Computed values

Se6 Sn2 Zr1 (P$\bar{3}$1m, no. 162), atomically thin sheet, 2 ML by r²SCAN => valence band maximum below the vacuum level 6.40 eV
rhombohedral CrI$_{3}$, atomically thin sheet, 2 ML by MVS => valence band maximum below the vacuum level 6.39 eV
Bi1 Sb1 Sn1 Te4 (P2/m, no. 10), atomically thin sheet, 2 ML by r²SCAN+rVV10 => valence band maximum below the vacuum level 4.93 eV
In1 N4 Sc2 Y1(110) slab (Imma, no. 74), slab thickness = 6.9 Å by r²SCAN => valence band maximum below the vacuum level 3.87 eV
Be1 S2 Zn1, (010) surface slab, approximately 12 Å in thickness, {10-10}-oriented in the parent hexagonal frame, selenium in place of the outermost sulfur by HSEsol => valence band maximum below the vacuum level 6.25 eV
Ca2 Mg1 O6 W1(010) slab (P2$_{1}$/c, no. 14), slab thickness = 8.3 Å by HSE => valence band maximum below the vacuum level 6.47 eV
Br2 F1 Y1, Te$_{Br}$ defect in a sheet, sublattice concentration 1/18 by r²SCAN => valence band maximum below the vacuum level 6.75 eV
Cd4 Se2 Te3 Zn1(010) slab (Imm2, no. 44), slab thickness = 6.6 Å by r²SCAN => valence band maximum below the vacuum level 5.48 eV
Al1 Cl6 Rh1, Co$_{Rh}$ defect in a sheet, sublattice concentration 1/4 by GGA-PBEsol => valence band maximum below the vacuum level 6.79 eV
Cu2ZnSiS3Te (Cm), (010) surface, 11.3 Å film by TM => valence band maximum below the vacuum level 5.47 eV
Cd2 Hg1 S3(11$\bar{2}$0) slab (P3m1, no. 156), slab thickness = 6.2 Å by PBE0@PBE => valence band maximum below the vacuum level 6.77 eV
AgH3NBr (P21/m), (010) surface, 8.9 Å film by HISS => valence band maximum below the vacuum level 6.42 eV